Calculated properties

| Crystal | Symmetry | Case | Functional | Remark | Result |
|---|---|---|---|---|---|
| cotunnite HfO2 | Pnma | W substituting for Hf, 1 in 8 | PBEsol+SOC | - | net spin moment of the cell 1.965 μB; largest spin moment on one atom 1.358 μB; largest orbital moment on one atom, in size 0.212 μB |
| tetragonal ordered CdSe0.8Te0.2 | #82 | - | DFT-r2SCAN | - | hole mass (harmonic mean over directions) 0.227 m_e |
| tetragonal Co1 Rh2 Sb1 | #139 | (100) slab, t_film = 5.9 Å | DFT (LDA) | - | work function 4.65 eV |
| orthorhombic Pd1 Pt1 Si2 | #31 | - | rMS-RPBEl | - | volume 14.8 Å³/atom |
| Ni3Fe | P4/mmm | Li substituting for Ni (next to 12 Ni), 1 in 24 | DFT-r2SCAN | - | density of states within about 0.4 eV of the Fermi level 0.845 states/eV per atom; spin polarisation near the Fermi level -66.67 %; net spin moment of the cell 38.45 μB; largest spin moment on one atom 2.984 μB |
| orthorhombic Au1 Ba3 | #63 | V_Au^{0} defect, Au-rich environment, 24 atoms per supercell | DFT-HSE06 | doubtful: it includes the strain energy of another functional's geometry | formation energy 1.53 eV |
| α-NbPd3 | - | Zr_Pd defect (site 1 of 2), 1 in every 27 substituted | PET-OMat-S (machine-learned potential) | - | substitution energy 0.47 eV |
| delta-manganese orthogermanate | - | (010) slab, t_film = 9.3 Å | PBEsol+DMFT | not the ground state | largest lasting moment of a d shell in the paramagnet 4.836 μB; largest instantaneous moment of a d shell 4.852 μB |
| monoclinic Cu1 Ir1 S2 | #11 | - | HSE12 | - | calculated smallest direct gap 2.472 eV |
| triclinic Pb7 S4 Se3 | #1 | Te_Se defect (site 2 of 3), 1 in every 6 substituted | DFT-r2SCAN | - | lattice constant a 4.302 Å; lattice constant b 4.302 Å; lattice constant c 21.61 Å; mean distance from the doped site to its 6 nearest neighbours 3.114 Å; change in volume per atom 1.669 % |
| orthorhombic Al3 W1 | #25 | Ta_W defect, 1 in every 8 substituted | AM05 | doubtful: it includes the strain energy of another functional's geometry | substitution energy -0.38 eV |
| Ir3 Si1 | - | slab cut parallel to the (101) plane, roughly 11 Å in thickness, outermost Ir sites occupied by Rh | DFT-HSE06 | - | calculated band gap 0.00 eV |